DFT results

| Compound | Space group | Method | B0 [GPa] |
|---|---|---|---|
| Cs3KAuCl3 | P4/mmm | PBEsol | 14 |
| Al2BaTe4 | I422 | PBEsol | 26 |
| Ge3Mg2O8 | C2/m | rigid-ion Morse (force field) | 160 |
| BaGa3Zn | I4mm | PET-OMat-S (machine-learned potential) | 42 |
| AuAgBi4 | P4/mmm | PBEsol | 70 |
| W2O2I7Br | P1 | rVV10 | 31 |
| Al4Mo | R-3m | HSE06 | 118 |
| AlLuO6Y2 | R-3 | PBEsol | 144 |